Simulation summary

crystal & space group & method & result \\
\hline
tetragonal Tl$_2$MgGeSe$_4$ & I-42m, tetragonal & r²SCAN+rVV10 & dE_g/dP -90.2 meV/GPa; calculated hydrostatic deformation potential of the gap (dE_g/dlnV) 2.88 eV; calculated a$_V$ (lowest direct gap) 2.88 eV; B 31.9 GPa \\
CsPbI2Cl & P4/mmm & r²SCAN+rVV10 & m$_e$* in the ab plane 0.14 m_e; c-axis electron effective mass 1.1 m_e \\
orthorhombic LiTeI$_4$ & Cccm, orthorhombic & r²SCAN+rVV10 & interband contribution to ε$_2$ at 3 eV 15; interband contribution to ε$_2$ at 5 eV 0.31 \\
CrTiTaO6 & P-31c & r²SCAN+U & electron DOS mass m$_{de}$ 6.0 m_e; effective conduction band density of states (300 K) 3.7e+20 per cm³; separation between the lowest conduction band and the next one of the same spin 0.00 eV; hole effective mass 3.8 m_e; DOS effective mass m*$_{DOS}$ (holes) 11 m_e; effective density of states at the valence band edge at 300 K 9e+20 per cm³ \\
rhombohedral Ba$_2$LaPd$_9$ & R-3m, rhombohedral & r2SCAN & unscreened Drude plasma energy 2.27 eV; lowest principal unscreened plasma frequency 1.70 eV; lowest bulk plasmon energy 8.95 eV; fraction of incident sunlight absorbed by an opaque specimen 46 %; T$_{lum}$ (film thickness 10 nm) 23 %; hyperbolic bandwidth 0.00 eV \\
hexagonal Mn$_4$ZnSnC$_2$ & P-6m2, hexagonal & r2SCAN & Mn 3d electron count per atom (filled states) 5.6; E$_F$-referenced center of mass of the occupied Mn 3d partial DOS -3.04 eV; Zn 3d electron count per atom (filled states) 10; E$_F$-referenced center of mass of the occupied Zn 3d partial DOS -7.20 eV; Sn 5s electron count per atom (filled states) 1.5; E$_F$-referenced center of mass of the occupied Sn 5s partial DOS -7.97 eV \\
monoclinic PrP$_5$O$_{14}$ & P2$_1$/c, monoclinic & r2SCAN & electron DOS mass m$_{de}$ 0.58 m_e; effective conduction band density of states (300 K) 1.1e+19 per cm³; energy difference between the first and second conduction bands 0.30 eV; hole effective mass 25 m_e; DOS effective mass m*$_{DOS}$ (holes) 11 m_e; effective density of states at the valence band edge at 300 K 9e+20 per cm³ \\
orthorhombic AuSbSe & Pmn2$_1$, orthorhombic & r²SCAN+rVV10 & interband contribution to ε$_2$ at 0.5 eV 5.3; interband contribution to ε$_2$ at 0.75 eV 8.2; interband contribution to ε$_2$ at 1 eV 14; interband contribution to ε$_2$ at 1.25 eV 21; interband contribution to ε$_2$ at 1.5 eV 30; interband contribution to ε$_2$ at 2 eV 18 \\